Computed values

Formula  Space group  Case  Functional  Remark  Result
B8 AlP (11-20)  -  8.9 Å thin film  r²SCAN+D4  doubtful: it includes the strain energy of another functional's geometry  surface energy 1.2 J m-2
In6Al7  R-3m  -  DFT-r2SCAN  -  V/N 21 Å3/atom
ZrTi6Sn4  R-3m  neutral Sn vacancy (10-fold site), 33-atom cell  DFT-PBEsol  -  N(E) within ~0.4 eV of E_F 1.093 states/eV per atom
Ge2HfTiO6 (11-20)  R3m  11.2 Å thin film  HISS  -  VBM depth below vacuum 5.0 eV
hexagonal BaFeO3  -  Ru_Fe center (site 2 of 2), 1 out of 6  DFT-r2SCAN  -  N(E) within ~0.4 eV of E_F 0.224 states/eV per atom; electron spin polarization in an energy window around E_F -86.73 %; total spin moment m_s of the cell 20 μB; largest local magnetic moment (spin contribution) 3.836 μB
IrNi  R-3m  Cu_Ni center, 1 out of 16  mBEEF  -  N(E) within ~0.4 eV of E_F 1.175 states/eV per atom
ZrCuGaSe3 (010)  Cmcm  13.4 Å thin film  DFT-HSE06  -  VBM depth below vacuum 5.0 eV
Zr2Ta3Si4  P21/c  (010) surface, 13.6 Å film  r²SCAN+SOC  -  WF 3.6 eV